Relaxed structures from a DFT study of Be on Al's site next to Zr on Al's site in AlN (P63mc)

They can include metastable forms, forms that only their symmetry keeps from distorting, and reference structures, such as a clean host or a free molecule. Many lattices were held, and may come from another functional. Learned potentials proposed many of the starting structures, and made any amorphous part.

A supercell with the defect (78 Al, 1 Be, 80 N and 1 Zr atoms), relaxed in r2SCAN:
160
Lattice="-12.4285 0 0 6.2142 -5.3817 9.9579 -1.5536 13.4542 0" pbc="T T T"
Al -7.755 4.503 0.008
Al -4.663 4.484 0.008
Al -1.563 4.505 0
Al -12.43 7.179 -0.001
Al -9.306 7.163 0.01
Al -6.211 7.175 0.006
Al -3.124 7.163 0.01
Al -10.837 9.813 0.001
Al -1.592 9.814 0.001
Al -7.756 9.859 0.002
Al -4.672 9.861 0.002
Al -9.25 12.559 0.003
Al -6.214 12.56 0.007
Al -3.178 12.56 0.003
N -10.875 -0.892 1.925
N -7.761 -0.899 1.899
N -4.66 -0.896 1.905
N -1.56 -0.898 1.898
N -9.318 1.802 1.889
N -6.213 1.794 1.898
N -3.108 1.796 1.898
N -0.002 1.802 1.888
N -10.876 4.49 1.899
N -7.763 4.495 1.913
N -4.661 4.491 1.912
N -1.557 4.491 1.9
N -9.313 7.175 1.913
N -6.212 7.177 1.905
N -3.115 7.176 1.913
N -0.001 7.182 1.898
N -10.87 9.865 1.897
N -7.763 9.866 1.9
N -4.664 9.867 1.9
N -1.559 9.865 1.897
Al -10.875 0.927 2.497
Al -7.767 0.901 2.487
Al -4.66 0.898 2.493
Al -1.554 0.901 2.486
Al -9.32 3.597 2.487
Al -6.213 3.587 2.492
Al -3.106 3.59 2.49
Al -0.002 3.597 2.487
Al -10.875 6.282 2.489
Al -7.756 6.287 2.517
Al -4.67 6.284 2.517
Al -1.555 6.283 2.49
Al -9.31 8.971 2.502
Al -6.213 8.966 2.507
Al -3.119 8.971 2.502
Al 0 8.972 2.494
Al -10.856 11.652 2.504
Al -7.76 11.654 2.504
Al -4.668 11.655 2.504
Al -1.572 11.652 2.504
N -9.319 -1.793 4.393
N -6.211 -1.797 4.398
N -3.11 -1.798 4.397
N -0.002 -1.794 4.392
N -7.768 0.895 4.387
N -4.66 0.898 4.39
N -1.552 0.895 4.385
N 1.553 0.901 4.388
N -9.323 3.588 4.386
N -6.214 3.583 4.389
N -3.104 3.588 4.387
N -0.001 3.588 4.387
N -7.756 6.29 4.428
N -4.672 6.288 4.428
N -1.551 6.28 4.386
N 1.551 6.28 4.385
N -9.316 8.978 4.395
N -6.214 8.963 4.397
N -3.113 8.978 4.396
N 0 8.977 4.391
Al -7.762 -0.899 4.987
Al -4.66 -0.897 4.988
Al -1.559 -0.899 4.987
Al 1.553 -0.897 4.979
Al -9.32 1.794 4.979
Al -6.214 1.79 4.981
Al -3.106 1.792 4.978
Al -0.003 1.795 4.98
Al -7.767 4.479 4.973
Al -4.661 4.478 4.974
Al -1.553 4.487 4.977
Al 1.553 4.486 4.976
Al -9.33 7.185 4.975
Al -3.099 7.185 4.975
Al 0 7.18 4.977
Al -7.749 9.861 5.024
Al -4.679 9.861 5.024
Al -1.559 9.867 4.991
Al 1.559 9.867 4.991
Al -6.214 7.207 5.072
N -6.17 -3.604 6.902
N -3.152 -3.604 6.903
N -0.009 -3.591 6.888
N 3.116 -3.59 6.888
N -7.764 -0.9 6.883
N -4.66 -0.889 6.883
N -1.557 -0.903 6.881
N 1.552 -0.902 6.878
N -6.215 1.793 6.882
N -3.103 1.789 6.876
N 0 1.789 6.877
N 3.104 1.785 6.876
N -7.774 4.467 6.868
N -4.655 4.467 6.869
N -1.551 4.484 6.877
N 1.552 4.483 6.876
N -9.345 7.182 6.865
N -3.084 7.181 6.865
N 0 7.179 6.872
N -6.214 7.205 7.017
Al -7.81 6.268 7.404
Al -4.619 6.267 7.404
Al -6.199 -1.816 7.464
Al -3.121 -1.816 7.466
Al -0.005 -1.797 7.471
Al 3.111 -1.795 7.47
Al -7.768 0.893 7.47
Al -4.658 0.897 7.47
Al -1.553 0.889 7.47
Al 1.551 0.89 7.469
Al -6.215 3.587 7.461
Al -3.098 3.577 7.466
Al 0 3.583 7.468
Al 3.098 3.576 7.465
Al -1.543 6.28 7.464
Al 1.544 6.279 7.463
Al -3.148 8.976 7.462
Al 0 8.971 7.468
Al 3.148 8.977 7.461
Be -6.214 9.076 7.456
N -4.661 -4.287 9.291
N -4.501 6.195 9.312
N 4.5 6.195 9.312
N -1.558 -4.487 9.374
N 1.554 -4.484 9.371
N 4.665 -4.486 9.374
N 0.001 -1.793 9.375
N 3.105 -1.789 9.373
N -6.229 -1.744 9.368
N -3.091 -1.745 9.372
N -4.658 0.914 9.373
N -1.542 0.901 9.37
N 1.548 0.888 9.37
N 4.653 0.913 9.372
N -6.215 3.602 9.368
N -3.082 3.561 9.367
N 0.002 3.58 9.366
N 3.081 3.56 9.366
N -1.522 6.27 9.364
N 1.522 6.271 9.363
Zr -6.215 7.218 9.767
Al -6.235 -3.521 9.936
Al -3.086 -3.522 9.937
Al 0.002 -3.585 9.956
Al 3.105 -3.582 9.955
Al -4.661 -0.88 9.955
